Simulation summary

MACE-MPA-0 (machine-learned potential) gives In_Zn (site 2 of 2) in HgTe3Zn2 [Cc] (1 in 12) a substitution energy of 0.59 eV. rMS-RPBEl gives Cs2UBr6 [Fm-3m] (remark: doubtful: it includes the strain energy of another functional's geometry) an enthalpy of formation of -1.52 eV atom⁻¹. DFT-PBEsol gives a (10-10) slab of Al2C [P63/mmc] (13.5 Å film) (remark: doubtful) an electron work function of 3.46 eV. optB88-vdW predicts that ordered Zr0.2Ti0.8 [I4/m] has a DOS within ~0.2 eV of E_F of 1.530 states/eV per atom. DFT (LDA) gives the (11-20) surface of ZnInAsSe [R3m] (12.5 Å film) a CBM depth below vacuum of 4.35 eV. DFT (LDA) gives neutral V_F (site 3 of 6) in a sheet of Bi2F12Zn (30-atom cell, from the pure elements) (remark: doubtful: it includes the strain energy of another functional's geometry) an E_f of 1.86 eV. DFT-PBEsol gives V substituting for Ta in TaWGe [P31m] (1 in 9) a substitution energy of 0.54 eV. r²SCAN+rVV10 gives neutral K_i in EuGe2-type BaSi2 (54-atom cell) (remark: doubtful: the cells may differ in a second way, such as a distortion that only some of them made, so their differences needn't come from the stated change) a DOS within ~0.4 eV of E_F of 0.304 states/eV per atom. DFT-HSE06 gives ordered Sn0.25Ge0.5Si0.25SeS [P2] a bulk modulus K of 19 GPa. r²SCAN+SOC predicts that neutral Nb_Ta (14-fold site) in ordered Ta1.5Nb0.5Mo [P4/mmm] (24-atom cell) has a DOS within ~0.4 eV of E_F of 0.959 states/eV per atom. DFT-r2SCAN predicts that FrCrSe2 [R3m] has a volume per atom of 27.3 Å^3/atom. rev-vdW-DF2 predicts that a (10-10) slab of C3NbTi2 [P-3m1] (8.0 Å film) (remark: doubtful: it includes the strain energy of another functional's geometry) has a surface energy γ of 3.98 J/m^2. rVV10 gives Al3CeIn5Pd2 [Cm] a net spin moment of 0.09 Bohr magnetons per atom. DFT-HSE06 gives SrAg9Zn3 [C2/m] a DOS within ~0.4 eV of E_F of 0.295 states/eV per atom. DFT-r2SCAN predicts that a (001) slab of monoclinic AsFeO4 (11.0 Å film) (remark: not the ground state) has a maximum local spin moment of 3.969 μ_B. rev-vdW-DF2 gives Zr_Hf (site 2 of 3) in Hf3S4Te2 [P3m1] (1 in 12) (remark: doubtful: it includes the strain energy of another functional's geometry) a substitution energy of 0.12 eV.